{"formula": "loss of H⁺ from [Pd(C2H4NO2)(H2O)2]⁺ to give [Pd(C2H4NO2)(OH)(H2O)] in water", "case": "ligand, in any protonation state: glycinate", "xc": "r2SCAN-D4/SMD//B3LYP-D4 with 12 explicit outer waters", "remark": "the same calculation in ωB97M-V/SMD missed its lab check; the method's mean absolute error on like measurements is 2.6 log units", "pKa (25 °C)": 4.3}
{"formula": "near-interface Si dangling bond (back bonds: 2 Si, 1 O) in HfO2 on Si(001)", "case": "0.4 Å into the Si from interface 1, the upper (001) face of Si against HfO2, total charge 0, reaction: Si-H + NH3 → Si-NH2 + H2", "xc": "r2SCAN + harmonic transition-state theory", "remark": "one path at one site in one model; only H's modes are counted; no tunnelling; not checked against measurements", "kf,H/kf,D at 125 °C": 2.3, "kf,H/kf,D at 400 °C": 1.8}
{"formula": "Co_Mo+O_S complex, two substituents on neighbouring sites, in isolated free-standing monolayer 2H-MoS2", "xc": "r2SCAN+rVV10", "remark": "a lower bound, as the guest's own compounds aren't counted; not checked against measurements", "E^f[X⁰] in the Mo-rich limit, with μ(Co) from hcp Co and μ(O) from O2(g) [eV]": 1.23, "E^f[X⁰] in the S-rich limit, with μ(Co) from hcp Co and μ(O) from O2(g) [eV]": -0.16}
{"formula": "N replacing O near the interface of an amorphous SiO2 layer on amorphous InGaZnO4", "case": "d = 3.0 Å from interface 1 into a-InGaZnO4, first shell 1 Ga / 1 In / 2 Zn", "xc": "HISS", "remark": "one site in one model; one charge is only metastable; the glass itself may hold the carrier; includes a wider rearrangement of the stack; not converged with the cell's size; an unsure charge correction; the same calculation in HSE06 missed its lab check", "trap energy ET − EV for the +5/+4 transition, with respect to the a-InGaZnO4 valence band [eV]": 3.61}
{"formula": "product complex of the gas-phase protolysis Ru(C2H5)Cp(CO)2 + HBr → Ru(C2H5)Br(CO)2 + CpH", "case": "in the singlet electronic state", "xc": "PBE0-D3(BJ)//ωB97X-D3(BJ)", "remark": "not checked against measurements", "relative enthalpy at 298 K (vs. separated reactants) [kJ/mol]": -8.8}
{"formula": "interstitial H near the interface of Si2N2O on Si(001)", "case": "1.0 Å into the Si from interface 1, bonded to 1 Si at charge +1, bonded to 1 Si at charge -1", "xc": "HSE", "remark": "one site in one model", "net spin magnetic moment in charge state +1 [μ_B]": 0.00, "nearest-neighbour distance of the H atom (H–Si), q = +1 [Å]": 1.490, "intrinsic atomic orbital charge, H atom, q = +1 [e]": -0.11}
{"formula": "transition state for diffusion of S into the stepped Mo(321) surface", "case": "S coverage 1.8 nm⁻², path between the lowest-energy surface site and the lowest-energy site at 2.15–4.3 Å depth", "xc": "rev-vdW-DF2", "remark": "rough, as the saddle is mainly a motion of other atoms; the saddle leads to a state with a displaced host atom", "S vibrational frequency (lower of two transverse modes, frozen lattice) [cm⁻¹]": 228, "S vibrational frequency (higher of two transverse modes, frozen lattice) [cm⁻¹]": 458}
{"formula": "third transition state in the aqueous cleavage of the Si-O bond of Si(NH2)2(OH)-OSiH3 (a cluster model of silicon oxynitride) by HO2⁻ (keeping its O-O bond)", "case": "3 further explicit waters, etchant at 1 mol/L, associative path; at this point: Si-O forms", "xc": "ωB97M-V/SMD//B3LYP-D4", "WBI of the Si–O bond to the leaving group": 0.60, "intrinsic atomic orbital (IAO) charge on the Si center [e]": 1.78, "charge of the departing O atom in the intrinsic atomic orbital basis [e]": -1.03, "Wiberg bond index of the forming Si–O bond": 0.15}
{"formula": "reaction of Al(OH)2Cl with H2O to form Al(OH)3 and HCl in the gas phase", "xc": "collision-limit rate theory on CCSD(T)//ωB97X-D3(BJ)", "remark": "the same calculation in ωB97M-V missed its lab check on rates; no saddle was found, and the real rate may be far lower", "upper bound on log10(k∞/cm³ molecule⁻¹ s⁻¹) at 100 °C": -12.9, "upper bound on log10(k∞/cm³ molecule⁻¹ s⁻¹) at 200 °C": -12.3, "upper bound on log10(k∞/cm³ molecule⁻¹ s⁻¹) at 300 °C": -11.8, "upper bound on log10(k∞/cm³ molecule⁻¹ s⁻¹) at 400 °C": -11.5}
{"formula": "the reaction Ti(CH3)Cl3* + SiCl3* → Ti(CH3)Cl2* + SiCl4* on Si-terminated C49-TiSi2(021) (axes a < c < b)", "xc": "optB88-vdW//rev-vdW-DF2", "remark": "the same calculation in rev-vdW-DF2 missed its lab check; an adsorbed state has a lower form, perhaps behind a barrier; the path may rise further; only an estimate, as no saddle converged; further bonds break past the saddle", "energy barrier measured from the isolated adsorbed reactants [eV]": 0.20}
{"formula": "wurtzite ZnO", "sg": "P63mc, no. 186", "case": "platinum dopant on a zinc site, charge -1, spin 1/2, about Cs symmetry, nucleus: Zn with 4 O at 1.95 to 2.02 Å, 3.73 Å from the atom with the most spin", "xc": "DD-PBE0 on HSE06 geometries", "remark": "the isotropic part lacks core polarization", "⁶⁷Zn isotropic hyperfine interaction A_iso [MHz]": 8.02, "⁶⁷Zn anisotropic hyperfine constant b (A∥ = a + 2b) [MHz]": 0.70}
{"formula": "layered Ruddlesden-Popper perovskite Ba5Sn4O13", "case": "fully relaxed, space group I4/mmm, axes of the ideal Ruddlesden-Popper cell with a ≤ b", "xc": "LDA", "remark": "this method missed its lab check", "unit-cell edge length a [Å]": 4.093, "b [Å]": 4.093, "lattice parameter c [Å]": 37.554, "cell volume per formula unit [Å^3]": 314.55}
{"formula": "glassy In2O3", "case": "In atom (bonded to 5 O; to 6 O without the defect; 2.52 Å from the defect) at an O vacancy (charge +2; the missing O was bonded to 3 In; nearest metals In at 2.1 Å, In at 2.2 Å, In at 2.5 Å, In at 3.4 Å and In at 3.8 Å)", "xc": "HSE06 on r2SCAN geometries", "remark": "such values missed their lab check, which had only other elements; a learned potential made the glass", "¹¹⁵In NQCC (C_Q) [MHz]": 293}
{"formula": "F-terminated m-ZrO2(-111) (18.0 F nm⁻²)", "case": "reaction Zr(SCH3)* + F* + CH3SH(g) → Zr(SCH3)2* + HF(g) at a top Zr atom (originally bonded to 6 F; already out on the surface, 6.4 Å from its lattice site), after surface restructuring, in a cell of 1.33 nm²", "xc": "ωB97M-V//r2SCAN+rVV10", "remark": "not checked against measurements; a state may be metastable; includes a rearrangement of the surface; the surface has many rebuilt forms, and lower ones may exist; the surface is metastable, as it has a lower form", "reaction energy of ligand uptake [eV]": 0.05}
{"formula": "gas-phase ligand exchange Ir(EtCp)(cod) + AlH3 → IrH(cod) + AlH2(EtCp)", "case": "cod: 1,5-cyclooctadiene", "xc": "ωB97X-D3(BJ)", "length of the first reactant's iridium–carbon bond undergoing reaction [Å]": 2.21, "Mayer bond order of the first reactant's reacting iridium–carbon bond": 1.95, "q_Hirshfeld(Ir) in the first reactant [e]": 0.19, "Al–H interatomic distance for the bond undergoing reaction in the second reactant [Å]": 1.59, "Mayer bond order of the reacting Al-H bond in the second reactant": 0.95, "Hirshfeld charge at the Al center of the second reactant [e]": 0.49}
{"formula": "thermal ALD of Ru on Ru(10-11) from RuCp2, then O3, then H2", "case": "doses: 10 Pa for 2 s then 100 Pa for 10 s then 100 Pa for 10 s, with 5 s purges", "xc": "a mean-field microkinetic model on rev-vdW-DF2 (worse than guessing on published processes)", "remark": "this model missed its lab check; the model has no sink for the precursor's carbon, so any that stays limits growth; no growth of Ru; that may be false, as this functional puts deposition too far uphill", "net GPC (Ru, 100 °C) [atoms/nm²]": 0.00}
{"formula": "HF-mediated Cd–S bond scission in the CdS model cluster Cd(OH)(H2O)2-SH in water", "case": "1 M etchant, 3 more waters treated explicitly, bond from the metal to the incoming group forms first", "xc": "PBE0-D3(BJ)/SMD//B3LYP-D4", "remark": "this method missed its lab check; includes the metal's uptake of water; the metal may hold too few waters", "Gibbs energy change ΔG for forming the prereaction complex from the separated reactants at 25 °C [kJ/mol]": -31.9, "activation free energy from the separated reactants to the first transition state (Cd–F bond formation) at 25 °C [kJ/mol]": -22.4, "G(intermediate) − G(separated reactants) at 25 °C (bond intact, new non-aqua ligand on the metal) [kJ/mol]": -41.0, "ΔG‡(TS2) with respect to the separated reactants for Cd–S bond scission at 25 °C [kJ/mol]": 27.4, "G_rel of the product complex (25 °C, reference: infinitely separated reactants) [kJ/mol]": 22.6}
{"formula": "SiH2Cl2 adsorbed on β-Si3N4(0001) with 6.0 Si-H and 6.0 NH per nm²", "case": "coverage 0.67 per nm², intact", "xc": "HSE06-D3//r2SCAN+rVV10", "remark": "not checked against measurements", "binding energy to the surface (negative if bound) [eV]": -0.54}
{"formula": "(101) surface of α-cristobalite SiO2 with a single-silanol density of 4.9 nm⁻²", "case": "C atom (in C4H13N2OSi; bonded to 3 H and N; one of 4 alike) of the adsorbed product of the step O-SiH(NMe2)2* + H2O2 → O-Si(NMe2)2(OH)* + H2O (earlier: SiH(NMe2)3 binds at O-H and loses NMe2 as HNMe2), adsorbed at an areal density of 0.61/nm²", "xc": "r2SCAN+rVV10", "remark": "the product may have lower forms", "minimum C–H bond length [Å]": 1.09, "largest bond length d(C–H) [Å]": 1.10, "length of the C–N bond [Å]": 1.46, "height relative to the topmost heavy atom of the surface before adsorption [Å]": 2.4}
{"formula": "Pd(111) with adsorbed B2H6 and no other surface species or termination layer", "case": "coverage 0.95 per nm², reacted: split into B2H5 (on Pd) and H (on Pd), 2 B-H bonds opened", "xc": "r2SCAN+rVV10", "remark": "this method missed its lab check; other products may be lower", "ΔE_ads, reactive, from the gas phase (exothermic < 0) [eV]": -2.30}
{"formula": "interstitially incorporated Ru in H-containing amorphous SiBCN (8% H)", "case": "lowest-energy site per supercell, averaged over supercells", "xc": "r2SCAN+rVV10 on r2SCAN geometries", "remark": "not checked against measurements; the glass is a bond-switching model; the guest binds to a flaw of the glass in some cells; charge or spin leaves the guest in some cells", "E(1+/2+) - E_VBM [eV]": 0.59, "E(0/1+) - E_VBM [eV]": 0.81}
{"formula": "amorphous 1:1:2 indium-gallium-zinc oxide", "case": "H atom (neighbours Ga at 1.69 Å (which has 4 O), Zn at 1.72 Å (2 O); nearest O at 2.44 and 2.51 Å) at an O vacancy with one H 2.4 Å away (charge -1; as H on metal; the missing O was bonded to 1 In, 1 Ga and 2 Zn; the metals nearest to the vacant site are Zn at 1.5 Å, Zn at 1.6 Å, In at 2.0 Å, Ga at 3.0 Å and Ga at 3.6 Å)", "xc": "LAK on r2SCAN geometries", "remark": "such values missed their lab check, which had only other elements; a learned potential made the glass; it may ionize in a larger cell; metals trap two of the electrons, and in HSE06 such forms are almost never as stable as charge +1; includes a lasting rearrangement of the glass", "C_Q(²H) [MHz]": 0.072, "EFG asymmetry parameter η": 0.20}
{"formula": "clean (-111) face of HfO2 in the monoclinic phase", "case": "I atom (in I3Ti; bonded to Ti, and to 2 Hf of the surface) of reacted TiI4 (split into I3Ti (on Hf and O) and I (on Hf)), adsorbed at an areal density of 0.76/nm²", "xc": "PBEsol ΔSCF on r2SCAN+rVV10 geometries", "remark": "not checked against measurements; other products may be lower", "core-level I 3d5/2 binding-energy shift (relative to I bonded to Ti in gaseous titanium tetraiodide) [eV]": -1.36}
{"formula": "gas-phase abstraction Co(tmeda)Cl2 + CH3 → Co(CH3N(CH2)CH2CH2N(CH3)CH3)Cl2 + CH4", "case": "tmeda: tetramethylethylenediamine", "xc": "transition-state theory with Eckart tunneling on ωB97M-V//ωB97X-D3(BJ)", "remark": "not checked against measurements; spin-contaminated", "common logarithm of the limiting high-pressure reaction probability per collision at 100 °C": -10.1, "common logarithm of the limiting high-pressure reaction probability per collision at 200 °C": -9.2, "common logarithm of the limiting high-pressure reaction probability per collision at 300 °C": -8.5, "common logarithm of the limiting high-pressure reaction probability per collision at 400 °C": -7.9}